Calculated properties

- monoclinic ZrO2 [P21/c], Al on Zr's site next to Ta on Zr's site, charge +1, spin 1/2, about C1 symmetry, nucleus: O with 1 Al at 1.85 Å and 2 Zr at 2.05 to 2.17 Å, 2.67 Å from the atom with the most spin: HSE (remark: a lower, rearranged state exists) p-orbital spin population in the atom's PAW sphere 0.031 electrons